Computed values

When the point defect As(Te) in Hg4S2SeTe (I-42m) (1 of 4 replaced) is calculated with BEEF-vdW, the substitution energy is 1.02 eV.

We ran r²SCAN on a sheet of SiP2 and found that its cell length a is 3.441 Å, its unit cell dimension b is 10.27 Å and its thickness d from the bottommost to the topmost atom is 5.571 Å.

When Mo2VSe5Te (Cm) is calculated with HSE12s, the highest spin magnetic moment among all atomic sites is 1.621 μB.

When the neutral point defect Va(Sb) (next to 1 Au, 1 Co and 2 Sb) in Co3AuSb12 (R-3) (32-atom host supercell) is calculated with r²SCAN, the average nearest-neighbor outward relaxation at the defect site is -0.043 Å and the maximum host-atom displacement is 0.231 Å.

We ran LDA on the point defect Co(Cr) in SrCrNiP2 (I-4m2) (1 of 5 replaced) (remark: doubtful: it includes the strain energy of another functional's geometry) and found that its substitution energy is -0.52 eV.

When Mn substituting for Al in NbRu2Al (Fm-3m) (1 in 8) is calculated with r²SCAN, the substitution energy is 1.82 eV.

We ran bond-order (force field) on CdZn3Te4 (R3m) and found that its average volume per atom is 28.9 Å³/atom.

When MnB4(0 1 0) (Pnnm) (8.0-Å-thick slab) is calculated with HSE, the DOS within ~0.2 eV of EF is 0.118 states/eV per atom, the spin polarization ratio near the Fermi energy is 4.14 % and the highest spin magnetic moment among all atomic sites is 2.281 μB.

When Mg2TaN3(1 1 0) (C2/c) (14.9-Å-thick slab) is calculated with r2SCAN+SOC, the VBM depth below vacuum is 4.42 eV.

When Mg2Si (Pnma) is calculated with LDA, the DOS within ~0.4 eV of EF is 0.212 states/eV per atom.

We ran HISS on La2Pd2O5(1 1 0) (P4_2/m) (9.4-Å-thick slab) and found that its EA is 1.78 eV.

When Ca2Bi3 (C2/m) is calculated with GGA-PBEsol, the average volume per atom is 31.3 Å³/atom.

When the (010) surface of Ca2MgWO6 (P21/c) (11.1 Å film) is calculated with r2SCAN+D3(BJ)-ATM, the EA is 3.32 eV.

We ran optB88-vdW on Hf2RuAu6(0 0 1) (C2/m) (12.4-Å-thick slab) (remark: doubtful: it includes the strain energy of another functional's geometry) and found that its specific surface energy is 1.71 J/m2.

We ran r²SCAN on AgZn2Ga (R3m) and found that its formation energy is 0.03 eV atom⁻¹.

When Sc3Pt2Ag3(10-10) (P-62m) (18.8-Å-thick slab) is calculated with HSEsol, the work function Φ is 3.70 eV.

When the point defect Cd(Au) in YAu4 (C2/m) (1 of 24 replaced) is calculated with OFR2 (remark: doubtful: it includes the strain energy of another functional's geometry), the substitution energy is 0.18 eV.

We ran GGA-PBEsol on YAu3Ga2(1 0 0) (C2/m) (22.9-Å-thick slab) and found that its specific surface energy is 1.17 J/m2.

We ran r²SCAN on a neutral Ta vacancy (next to 2 Mo, 2 Ta and 4 W) in Ta3W3Mo2 (Amm2) (32-atom cell) and found that its DOS within ~0.4 eV of EF is 0.622 states/eV per atom.

We ran MS0 on the point defect Nb(As) (3-fold site) in monoclinic As2Te3 (1 of 12 replaced) (remark: doubtful: the moment doesn't fit the electron count, so bands are partly filled on this k-mesh) and found that its M_tot per cell is 1.233 μB and its highest spin magnetic moment among all atomic sites is 0.710 μB.

We ran GGA-PBEsol on Al4Co4Ni4Cu3Ag (Immm) and found that its DOS within ~0.4 eV of EF is 0.854 states/eV per atom, its spin polarization ratio near the Fermi energy is -41.54 %, its highest spin magnetic moment among all atomic sites is 0.785 μB and its ΔH_mix relative to AlCoNiCu (Pmmm) and AlCoNiAg (Pmmm) is 5.916 meV/atom.

We ran optPBE-vdW on Au4Cu3(1 0 0) (I4/mmm) (7.3-Å-thick slab) (remark: doubtful: it includes the strain energy of another functional's geometry) and found that its specific surface energy is 1.14 J/m2.

We ran GGA-PBEsol on the neutral point defect Sn(Se) (next to 2 Ge and 1 Sn) in a sheet of Ge6SnSe8 (30-atom host supercell) and found that its EA is 4.52 eV.

When a neutral N interstitial in HgZnC4N4Se4 (P1) (28-atom cell) is calculated with HSE, the calculated maximum gap around the Fermi energy is 1.777 eV, the calculated E_LUMO − E_HOMO is 1.777 eV, the M_tot per cell is 1 μB and the highest spin magnetic moment among all atomic sites is 0.250 μB.